First-principles data

compound, symmetry, case, method, remark, result, experimental value
AlBiO3, "R3m, no. 160", +1.5% biaxial strain in the (0001) plane, LDA (VWN), -, hole effective mass (harmonic mean over directions) 1.661 m_0, -
RuCo2O4, "Imma, no. 74", +2% uniaxial strain along [010], CHGNet 0.3.0 (machine-learned potential), -, atomic volume 10.6 Å³ per atom, -
TiAsCl, P3m1, -0.5% biaxial strain in the (0001) plane, GW (G0W0@PBEsol), -, "calculated direct gap Eg,dir 1.124 eV", -
InSc4N5, "R-3m, no. 166", -, PET-OMAD-S (machine-learned potential), without LO-TO splitting, maximum zone-center phonon frequency (no LO-TO splitting) 640 cm^-1, -
2H-InCuO2, -, +1.6% biaxial strain in the (11-20) plane, PBEsol, doubtful: the gap is so narrow that the bands may be inverted, hole effective mass (harmonic mean over directions) 2.598 m_0, -
CdTeMoO6, "P-42_1m, no. 113", +2% biaxial strain in the (001) plane, r2SCAN+rVV10, without LO-TO splitting, maximum zone-center phonon frequency (no LO-TO splitting) 968 cm^-1, -
Zr3HfO8, "C222, no. 21", -, r²SCAN, -, me* 0.67 m_0, -
PtTl4, Im-3m, at 4 GPa, LDA, -, atomic volume 25.1 Å³ per atom, -
Ga2MgAs2, "R-3m, no. 166", -, PBE, -, unit-cell parameter a 3.942 Å; c 24.51 Å; mass per unit volume 4.737 g/cm^3; average nearest-neighbor distance 2.581 Å, -
NiO, "R-3m, no. 166", "+2.4% uniaxial strain along [0001], other dimensions held", LDA, -, maximum site-projected spin moment 1.177 Bohr magnetons, "unstrained NiO (rhombohedral, R-3m): ordered moment 2 μB (for Ni, neutron diffraction)"
SnSSe, -, two-dimensional (2D) nanosheet, PBE+D3(BJ), doubtful, electron affinity (EA) 5.03 eV, -
MoWO6, -, two-dimensional (2D) nanosheet, PBE, -, unit-cell parameter a 3.711 Å; b lattice parameter 3.855 Å; average nearest-neighbor distance 1.779 Å; thickness between the outermost atoms 6.438 Å, -
NiCoRuSi6, "P3m1, no. 156", +2.25% shear strain between [0001] and [1-100], PBEsol, -, DOS within ~0.2 eV of EF 0.363 states/eV per atom; E(ε) − E(0) 1.210 meV atom⁻¹; shear stress 1.365 GPa, -
CdIn2Se4, P-42m, +6.75% shear strain between [110] and [001], LDA, -, calculated band gap 0.64 eV, "unstrained CdIn2Se4 (α, P-42m): band gap 1.51 eV (300 K, indirect, absorption)"
Fe2CoNi2, I4mm, -2.4% uniaxial strain along [001], PBEsol, -, DOS within ~0.2 eV of EF 1.052 states/eV per atom; spin polarisation near the Fermi level -48.58 %; maximum site-projected spin moment 2.345 Bohr magnetons; E(ε) − E(0) 4.113 meV atom⁻¹; uniaxial stress σ (positive in tension) -4.609 GPa, -
Co17FeNd2Si8, "Fmmm, no. 69", -, PBE, -, atomic volume 12.2 Å³ per atom, -
MoWS2Se2, P-6m2, -, PBE+D3(BJ), -, mass per unit volume 7.491 g/cm^3; average nearest-neighbor distance 2.468 Å; unit-cell parameter a 3.211 Å; c 12.46 Å; avg. NN distance at the Mo site (6 neighbors) 2.515 Å, -
Ni6As2P, "P-6, no. 174", +0.75% biaxial strain in the (0001) plane, PBEsol, -, εzz (z normal to the (0001) plane) -0.980 %, -
PdAs2O6, "P-31m, no. 162", -, PBEsol, -, atomic volume 10.7 Å³ per atom, -
ZrSi4GeN8, I-4, -, GFN1-xTB (tight binding), -, atomic volume 11.2 Å³ per atom, -
ZrHfS3Se, "P3m1, no. 156", -, PBE+D3(BJ), -, me* 0.50 m_0, -
Mg3Sb2P4, "P-43m, no. 215", +3.6% biaxial strain in the (001) plane, PBEsol, without LO-TO splitting, maximum zone-center phonon frequency (no LO-TO splitting) 325 cm^-1, -
CdAl13Co2, "Amm2, no. 38", -0.5% biaxial strain in the (001) plane, PBE, -, maximum first-shell Co–neighbour separation r_max 2.773 Å; εzz (z normal to the (001) plane) 0.693 %, -
CoPtPdNi, P4mm, -, PBE, -, E_form -0.03 eV/atom, -